With r2SCAN+rVV10 with HSE06 band edges, we obtain for a GaN(110) (F-43m)/K2O(110) (Fm-3m) heterostructure a VBM of the film relative to the substrate of 0.78 eV and a CBM of the film relative to the substrate of 0.57 eV.

Calculations on a Lu2Si2O7(110) (C2/m)/MoO3(100) (Pnma) heterostructure with r2SCAN+rVV10 with HSE06 band edges yield a VBM of the film relative to the substrate of 1.98 eV and a CBM of the film relative to the substrate of 5.50 eV.

Calculations on a CuAlSe2(101) (I-42d)/CuInS2(101) (I-42d) heterostructure with r2SCAN+rVV10 with HSE06 band edges (remark: not checked against measurements) yield a VBM of the film relative to the substrate of -0.05 eV and a CBM of the film relative to the substrate of 1.07 eV.

With r2SCAN+rVV10 with HSE06 band edges, we obtain for an AlInP2(100) (P-4m2) [zincblende (110)]/PbZrO3(001) (Pbam) heterostructure a VBM of the film relative to the substrate of 2.32 eV and a CBM of the film relative to the substrate of 0.97 eV.

Calculations on a SrS(100) (Fm-3m)/RbLaSe2(10-11) (R-3m) heterostructure with r2SCAN+rVV10 with HSE06 band edges yield a VBM of the film relative to the substrate of -0.12 eV and a CBM of the film relative to the substrate of 0.42 eV.

With r2SCAN+rVV10 with HSE06 band edges, we obtain for a MgTe(11-20) (P63mc)/Ba3GeO(010) (Pnma) heterostructure a VBM of the film relative to the substrate of -2.80 eV and a CBM of the film relative to the substrate of -0.27 eV.

Calculations on a Ba2ZrS4(001) (I4/mmm)/MgTiO3(10-14) (R-3) heterostructure with r2SCAN+rVV10 with HSE06 band edges yield a VBM of the film relative to the substrate of 2.53 eV and a CBM of the film relative to the substrate of -1.38 eV.

Calculations on I-42d MgSiAs2(110) on I-42d CuAlSe2(110) with r2SCAN+rVV10 (remark: this method missed its lab check) yield a VBM of the film relative to the substrate of -0.29 eV and a CBM of the film relative to the substrate of -0.37 eV.

Calculations on a BeTe(110) (F-43m)/Ga2AsP(100) (P-4m2) [zincblende (110)] heterostructure with r2SCAN+rVV10 (remark: not checked against measurements) yield a VBM of the film relative to the substrate of 0.05 eV and a CBM of the film relative to the substrate of 0.69 eV.

With r2SCAN+rVV10 with HSE06 band edges, we obtain for a Si3Ge(110) (P-4m2) [diamond structure (100)]/Zn3P2(001) (P42/nmc) heterostructure a VBM of the film relative to the substrate of -0.28 eV and a CBM of the film relative to the substrate of -0.63 eV.

Calculations on a MgSiAs2(110) (I-42d)/AgGaS2(110) (I-42d) heterostructure, coincidence cell 2 with r2SCAN+rVV10 with HSE06 band edges (remark: this method missed its lab check) yield a VBM of the film relative to the substrate of 0.86 eV and a CBM of the film relative to the substrate of 0.35 eV.

With r2SCAN+rVV10 with HSE06 band edges, we obtain for Fd-3m Si(100) on Pnma Sb2S3(100) a VBM of the film relative to the substrate of 0.77 eV and a CBM of the film relative to the substrate of 0.10 eV.